Simulation summary

formula, symmetry, case, theory, remark, energy of substitution [eV]
geikielite (MgO3Ti), -, "beryllium incorporated on the magnesium sublattice, 1 in 8", r2SCAN, -, 1.35
cesium tin antimonide CsSnSb, "P63mc, #186", "tellurium incorporated on the antimony sublattice, 1 in 8", HSE06, doubtful: it includes the strain energy of another functional's geometry, -0.01
Y-Sc-Al compound YSc2Al, "P4/mmm, #123", "lanthanum incorporated on the yttrium sublattice, 1 in 8", r2SCAN+SOC, -, 0.23
Cu2LaO2Te2Y, "P4mm, #99", "iodine incorporated on the tellurium sublattice (site 1 of 2), 1 in 8", PBEsol, -, 0.50
GaS3Te4Y8, "R-3m, #166", "selenium incorporated on the tellurium sublattice (site 1 of 2), 1 in 8", PBEsol, -, -0.82
magnesium lanthanum nickel arsenide MgLaNi2As2, "C2/m, #12", "lead incorporated on the magnesium sublattice, 1 in 4", LDA, doubtful: it includes the strain energy of another functional's geometry, 2.48
Sb2Se2Te, "R3m, #160", "zirconium incorporated on the antimony sublattice (next to 6 Se), 1 in 14", r2SCAN+rVV10, -, -2.90
beta-B4FeO7, -, "manganese incorporated on the iron sublattice, 1 in 4", GAM, doubtful: it includes the strain energy of another functional's geometry, -1.96
Ag3PSe4, "Pmn21, #31", "germanium incorporated on the selenium sublattice (site 1 of 3), 1 in 16", PBEsol, -, 1.04
titanium vanadium chromium carbide Ti3V2CrC6, "C2/m, #12", "scandium incorporated on the titanium sublattice (site 1 of 2), 1 in 6", HSE06, doubtful, -0.90
STeTi, "P2/m, #10", "selenium incorporated on the tellurium sublattice, 1 in 8", r2SCAN+D3(BJ), -, -0.67
monoclinic LaO4Ta, "P21/c, #14", "scandium incorporated on the tantalum sublattice, 1 in 4", HSE06, -, 4.26
Al4As3InP2, "Imm2, #44", "tin incorporated on the aluminum sublattice (site 1 of 4), 1 in 12", HSE06, doubtful: it includes the strain energy of another functional's geometry, 2.33
quadruple perovskite Cu3EuMn4O12, -, "bismuth incorporated on the manganese sublattice, 1 in 8", PBEsol, not the ground state, 3.79
scandium selenide Sc5Se4, "I4/m, #87", "tellurium incorporated on the selenium sublattice, 1 in 12", r2SCAN, -, 0.94
MgLaCuP2, P3m1, "In substituting for Mg, 1 in 6", PBEsol, -, 1.52
CuBiSe2, Pnma, "As substituting for Se (4-fold site), 1 in 16", r2SCAN+SOC, doubtful: it includes the strain energy of another functional's geometry, 0.91
cubic Sc2O3, Ia-3, "Ca substituting for Sc (site 1 of 2), 1 in 16", PBEsol, -, 4.08
NbNi2Al5, C2/m, "Co substituting for Ni, 1 in 8", HSE06, -, 0.63
cadmium manganese bromide CdMn2Br6, -, "sulfur incorporated on the bromine sublattice in a sheet, 1 in 24", r2SCAN+rVV10, -, 1.74
barium iron tin oxide Ba3Fe2SnO9, "P4/mmm, #123", "aluminum incorporated on the iron sublattice, 1 in 4", r2SCAN+rVV10, doubtful: it includes the strain energy of another functional's geometry, -2.96
Cd3S2Se4Zn3, "Cm, #8", "aluminum incorporated on the zinc sublattice (site 2 of 3), 1 in 9", r2SCAN+SOC, doubtful: it includes the strain energy of another functional's geometry, 0.84
strontium copper fluoride SrCuF4, "I4/mcm, #140", "chlorine incorporated on the fluorine sublattice, 1 in 16", PBEsol, -, 2.18
La4Ni3O8, Fmmm, "Ir substituting for Ni (site 1 of 2), 1 in 6", HSE06, doubtful: the cell isn't fully relaxed, -1.95